Simulation summary

[LC-ωPBE] V₂O₅ (Cc), neutral missing O atom (site 5 of 5), 28 atoms/cell: calculated occupied-unoccupied gap = 7.342 eV, total spin moment per cell = 2 μB, largest local spin magnetic moment μ_spin = 0.800 μB
[HSE06] In₄Ga₄As₅Sb₃ (Amm2), Pb dopant on an In site (next to 3 As and 1 Sb), 25% Pb doping: calculated occupied-unoccupied gap = 0.000 eV
[HSE06] Y₂Sc₃InN₆ (C2), C dopant on a N site (site 1 of 3), site fraction 1/18: calculated occupied-unoccupied gap = 0.000 eV
[HSE06] Sr₃CoPtO₆ (R3̄c), Ga dopant on a Pt site, site fraction 1/4: calculated occupied-unoccupied gap = 0.574 eV, total spin moment per cell = 13 μB, largest local spin magnetic moment μ_spin = 2.844 μB
[rev-vdW-DF2] Rb₂PdF₂Cl₂ (Cmmm): calculated occupied-unoccupied gap = 1.234 eV
[LDA] In₂NP (P3m1): calculated occupied-unoccupied gap = 0.000 eV
[LDA] PbSnSe₂ (P1̄): calculated occupied-unoccupied gap = 0.000 eV
[LDA] CrVP₂O₈F₂ (P1̄): calculated occupied-unoccupied gap = 0.037 eV
[HSE06] CdHgSeTe (P1), Bi substituting for Te (site 2 of 3), 1 in 9: calculated occupied-unoccupied gap = 0.000 eV
[LDA] TiMoSTe₃ (P3m1), vanadium dopant on a Ti site, site fraction 1/4 (remark: doubtful: the moment doesn't fit the electron count, so bands are partly filled on this k-mesh): calculated occupied-unoccupied gap = 0.000 eV
[HSE06] InAl2As3 (P3m1), neutral Al vacancy (site 4 of 4), 36-atom cell: calculated occupied-unoccupied gap = 0.000 eV, largest local spin magnetic moment μ_spin = 0.091 μB
[SCAN0] Ti₃SiO₈ (Pm), neutral missing O atom (site 3 of 8), 24 atoms/cell: calculated occupied-unoccupied gap = 3.425 eV
[HSE06] Nb₂RuSi₂ (C2/m), neutral missing Ru atom, 30 atoms/cell: calculated occupied-unoccupied gap = 0.000 eV
[DD-r2SCANH] 2H-BaNiO₃ (P6₃/mmc), Be dopant on an O site, site fraction 1/18: calculated occupied-unoccupied gap = 0.947 eV, total spin moment per cell = 4 μB, largest local spin magnetic moment μ_spin = 0.926 μB
[PBEsol] Rb₂Ag₄S₃ (C2/m), I dopant on a S site (site 3 of 3), site fraction 1/12: calculated occupied-unoccupied gap = 0.000 eV
[HSE06] delafossite CuAlO₂ (R3̄m), Pt dopant on an Al site, site fraction 1/16: calculated occupied-unoccupied gap = 1.352 eV, total spin moment per cell = 1 μB, largest local spin magnetic moment μ_spin = 0.591 μB